Simulation summary

Q: What does r2SCAN+D3(BJ)-ATM give for ordered ZnS0.2Se0.8 (No. 119)?
A: The hole effective mass mh* harmonically averaged over directions is 0.306 m_0.

Task: estimate the PBEsol result for CdNa2SiSe4 (No. 121).
Answer: hole effective mass mh* harmonically averaged over directions 0.872 m_0, Hill-averaged shear modulus GH 12.44 GPa, Young's modulus (Voigt–Reuss–Hill average) 32.79 GPa, stiffness matrix element C11 40.06 GPa and stiffness matrix element C12 25.30 GPa

Q: What does r2SCAN give for Au2Rb3Cs3Br4 (No. 12)?
A: The hole effective mass mh* harmonically averaged over directions is 1.827 m_0, the highest phonon frequency at q = 0 for the cell used in the calculation is 87.43 cm-1 and the mixing energy relative to Rb3AuBr2 and Cs3AuBr2 in the Immm structure is 4.691 meV/atom.

Q: What does r2SCAN+rVV10 give for CsK2BiF6 (R3) (remark: doubtful)?
A: The hole effective mass mh* harmonically averaged over directions is 8.742 m_0.

Q: What does r2SCAN+D3(BJ) give for Fr2AsOCl5 (I4mm) (remark: doubtful)?
A: The hole effective mass mh* harmonically averaged over directions is 9.061 m_0.

Task: estimate the r2SCAN+D3(BJ) result for Tl2Ga2S3Te (P3m1).
Answer: hole effective mass mh* harmonically averaged over directions 0.319 m_0

Task: estimate the r2SCAN result for PbMgF6 (No. 225) (remark: doubtful).
Answer: hole effective mass mh* harmonically averaged over directions 2.959 m_0

Task: estimate the PBEsol result for Sr3BrCl5 (No. 38) (remark: doubtful).
Answer: hole effective mass mh* harmonically averaged over directions 2.009 m_0

Task: estimate the PBEsol+U result for AgCu2VSe4 (P-42m).
Answer: hole effective mass mh* harmonically averaged over directions 0.612 m_0

Q: What does LDA give for CaGeF6 (No. 225) (remark: doubtful)?
A: The hole effective mass mh* harmonically averaged over directions is 4.421 m_0.

Q: What does r2SCAN give for Zn2Be3Se5 (No. 160)?
A: The hole effective mass mh* harmonically averaged over directions is 0.432 m_0.

Q: What does PBEsol give for Ga2MgSe2Te2 (No. 5)?
A: The hole effective mass mh* harmonically averaged over directions is 0.268 m_0, the Hill-averaged shear modulus GH is 17.22 GPa, the Young's modulus (Voigt–Reuss–Hill average) is 43.99 GPa, the highest phonon frequency at q = 0 for the cell used in the calculation is 266.2 cm-1, the Hill-averaged Poisson ratio is 0.277 and the longitudinal sound velocity vl (polycrystalline) is 3.393 km s⁻¹.

Task: estimate the PBEsol result for CdLiP (No. 186).
Answer: hole effective mass mh* harmonically averaged over directions 0.133 m_0, Hill-averaged shear modulus GH 31.30 GPa, Young's modulus (Voigt–Reuss–Hill average) 79.60 GPa, stiffness matrix element C11 112.3 GPa and stiffness matrix element C12 46.75 GPa

Q: What does PBEsol give for SrH4O2Br2 (C2/m) (remark: doubtful)?
A: The hole effective mass mh* harmonically averaged over directions is 1.888 m_0.

Q: What does r2SCAN give for MgSrBaB2S6 (No. 8) (remark: doubtful)?
A: The hole effective mass mh* harmonically averaged over directions is 0.712 m_0.

Q: What does r2SCAN give for BiLaCs2Te4 (No. 10)?
A: The hole effective mass mh* harmonically averaged over directions is 0.623 m_0.

Q: What does revTPSS give for zinc metasilicate (No. 38) (remark: doubtful)?
A: The hole effective mass mh* harmonically averaged over directions is 1.772 m_0.

Q: What does TASK give for CdHgZn2Te3Se (Cm)?
A: The hole effective mass mh* harmonically averaged over directions is 0.251 m_0.

Q: What does PBEsol give for K5H3F2 (C2/m) (remark: doubtful)?
A: The hole effective mass mh* harmonically averaged over directions is 1.792 m_0.

Q: What does TASK give for NbInTlRbTe4 (No. 23) (remark: doubtful)?
A: The hole effective mass mh* harmonically averaged over directions is 0.548 m_0.

Task: estimate the PBEsol+D3(BJ)+SOC result for CsRbTe (No. 129).
Answer: hole effective mass mh* harmonically averaged over directions 1.437 m_0

Task: estimate the PBEsol+D3(BJ) result for Rb5HBr3F (No. 8).
Answer: hole effective mass mh* harmonically averaged over directions 6.275 m_0

Q: What does TASK give for aluminium thiophosphate (No. 82) (remark: doubtful)?
A: The hole effective mass mh* harmonically averaged over directions is 1.106 m_0.

Q: What does r2SCAN+D3(BJ)-ATM give for Ga2Ca3O6 (No. 139)?
A: The hole effective mass mh* harmonically averaged over directions is 1.070 m_0.

Task: estimate the PBEsol result for LaScGeO5 (C2/c).
Answer: hole effective mass mh* harmonically averaged over directions 1.068 m_0

Q: What does r2SCAN give for BiAgRb2 (No. 63) (remark: doubtful)?
A: The hole effective mass mh* harmonically averaged over directions is 2.266 m_0.

Q: What does r2SCAN+D3(BJ) give for Bi2PbSrLi2 (No. 164)?
A: The hole effective mass mh* harmonically averaged over directions is 0.185 m_0 and the median ħω of optical transitions is 1.789 eV.

Task: estimate the mBEEF result for Au4RbKCs2Se4 (No. 44).
Answer: hole effective mass mh* harmonically averaged over directions 0.958 m_0 and mixing energy relative to CsRbAu2Se2 and CsKAu2Se2 in the Amm2 structure 0.555 meV/atom

Task: estimate the r2SCAN+SOC result for TiCaLi2O4 (No. 121).
Answer: hole effective mass mh* harmonically averaged over directions 3.071 m_0

Q: What does r2SCAN give for Al5In2P3As4 (No. 160)?
A: The hole effective mass mh* harmonically averaged over directions is 0.286 m_0.

Task: estimate the BLYP result for Li2MgCl4 (Cmmm) (remark: doubtful).
Answer: hole effective mass mh* harmonically averaged over directions 1.567 m_0

Q: What does PBEsol give for CrYF6 (No. 148) (remark: doubtful)?
A: The hole effective mass mh* harmonically averaged over directions is 7.768 m_0.